* copper gallium titanium telluride CuGaTiTe3 (No. 11): r²SCAN+rVV10 small-sphere absorption in water over the 400–700 nm range 13 μm²/μm³, small-sphere absorption in water over the 700–1350 nm range 3.2 μm²/μm³
* barium titanium selenide BaTiSe3 (No. 36): r²SCAN+rVV10 mean Bader charge on barium atoms 1.52 e, mean Bader charge on titanium atoms 1.68 e, mean Bader charge on selenium atoms -1.07 e